First-principles data

C16H28CuN2O2 (C2/c) (biaxially strained by -2.25% in the (100) plane, cell otherwise fixed) was studied in mBEEF, where its maximum atom-resolved spin moment equals 0.628 μ_B. Within DFT-PBEsol, Bi4P3Se (Pm) is found to have a bulk modulus of 55 GPa. Within MACE-MPA-0 (machine-learned potential), Cr3B2 (P4/mbm) (remark: without LO-TO splitting) is found to have a highest Γ-point phonon frequency of 731 cm-1. Hf3Ir2PdGaAl2 (Amm2) was studied in PET-MAD-S 1.6 (machine-learned potential), where its atomic volume equals 16.8 Å3/atom. Within r2SCAN+D3(BJ), Sb4Te3 (R-3m) (biaxially strained by -2.25% in the (0001) plane, cell otherwise fixed) is found to have an E(ε) − E(0) of 11.39 meV/atom and an average of the two in-plane principal stresses (tension taken as positive) of -2.616 GPa. InAlB2P4 (P3m1) (biaxially strained by -4.5% in the (0001) plane, cell otherwise fixed) was studied in PET-MAD-S 1.6 (machine-learned potential), where its E(ε) − E(0) equals 45.17 meV/atom and its average of the two in-plane principal stresses (tension taken as positive) equals -10.17 GPa. BeCu2I4 (I-42m) was studied in DFT-HSE06, where its formation energy per atom equals -0.58 eV atom⁻¹. Within M06-2X, CaAu2GeS2Se2 (P2_12_12) is found to have a calculated energy gap of 4.33 eV. Sc2YAlN4 (P4mm) was studied in DFT-HSE06, where its calculated energy gap equals 1.04 eV. Within DFT-r2SCAN, CrNi6Sb (P4/mmm) is found to have an atomic volume of 11.8 Å3/atom. Within DFT-r2SCAN, ordered TiP0.5Sb0.5 (P6_3/mmc) (uniaxial [11-20] strain of +1%) is found to have an atomic volume of 18.1 Å3/atom. Nb2TaVGe2 (Immm) was studied in MACE-MPA-0 (machine-learned potential), where its atomic volume equals 16.4 Å3/atom. Within TM, rhenium trioxide (P6/mmm) (at the lattice parameters of WO3) is found to have an average DOS within approximately ±0.2 eV of the Fermi level of 0.220 states/eV per atom and a mean magnitude of the group velocity on the Fermi surface of 6.818 10⁵ m/s. Within SevenNet-l3i5 (machine-learned potential), MgZn2Te3 (I-4m2) is found to have an atomic volume of 31.2 Å3/atom. LiAs3O8 (C2/m) (+1.5% (001) biaxial strain) was studied in DFT-PBEsol (remark: doubtful), where its orientationally averaged effective hole mass (harmonic average) equals 2.842 mₑ. Within DFT-r2SCAN, MnFe5GeGa (Amm2) (uniaxial [010] strain of +0.5%) is found to have an average DOS within approximately ±0.2 eV of the Fermi level of 0.563 states/eV per atom, a spin polarization ratio near the Fermi energy of -29.60 % and a maximum atom-resolved spin moment of 2.787 μ_B. Au2In3Sb2 (Fmm2) (on the lattice of Au2In3Bi2) was studied in DFT-PBEsol, where its average DOS within approximately ±0.2 eV of the Fermi level equals 0.455 states/eV per atom. V2MoCrN4 (P-6m2) was studied in DFT-PBEsol, where its formation energy per atom equals -0.95 eV atom⁻¹. Within DFT (LDA), tungsten oxytetrabromide (I4) (remark: doubtful) is found to have an orientationally averaged effective hole mass (harmonic average) of 0.415 mₑ. Within vdW-DF-cx, alpha-cristobalite germanium dioxide is found to have an effective mass of electrons of 0.47 mₑ. Hf8NiAu3 (P4/mmm) was studied in DFT-HSE06 (remark: doubtful: it includes the strain energy of another functional's geometry), where its formation energy per atom equals -0.41 eV atom⁻¹. YInPt2O7 (Imma) was studied in r2SCAN+rVV10, where its formation energy per atom equals -1.82 eV atom⁻¹. Within DFT-HSE06, RuGaCl6 (R-3) (+3% biaxial strain in the (0001) plane) is found to have a net spin moment of 0.12 Bohr magnetons per atom. Within DFT-r2SCAN, Sc3FeSn (Pm-3m) is found to have a formation energy per atom of -0.10 eV atom⁻¹. CrIr3Ru2 (Amm2) (-1.5% uniaxial strain along [010]) was studied in DFT (LDA), where its average DOS within approximately ±0.2 eV of the Fermi level equals 0.762 states/eV per atom. ErNiAs (F-43m) was studied in PBEsol+U+SOC, where its maximum atom-resolved spin moment equals 2.848 μ_B and its highest atom-resolved orbital moment mL in absolute value equals 3.412 μ_B. Within HSEsol+SOC, CoPtPd2Si5 (P3m1) (uniaxial [0001] strain of +3%) is found to have a calculated energy gap of 0.00 eV. Ta5Se4 (I4/m) was studied in DFT-PBEsol, where its unit-cell edge length a equals 9.868 angstrom, its unit-cell edge length c equals 3.347 angstrom, its theoretical density equals 12.44 g cm⁻³ and its average nearest-neighbor distance equals 2.614 angstrom. Within PBEsol+D3(BJ), C2H6Hg (P21/c) is found to have an orientationally averaged effective hole mass (harmonic average) of 1.724 mₑ. HfPdAuAl (F-43m) was studied in DFT-r2SCAN, where its average DOS within approximately ±0.2 eV of the Fermi level equals 0.413 states/eV per atom, its mean magnitude of the group velocity on the Fermi surface equals 6.389 10⁵ m/s, its G_Hill equals 16.16 GPa, its polycrystalline Young's modulus (Hill) equals 46.95 GPa, its single-crystal elastic constant C11 equals 175.3 GPa and its single-crystal elastic constant C12 equals 158.8 GPa. In4GeP2Te (I-42m) was studied in LAK, where its effective mass of electrons equals 0.06 mₑ. Within DFT-PBEsol, Cs4CrSiBr12 (R-3m) is found to have a formation energy per atom of -1.35 eV atom⁻¹.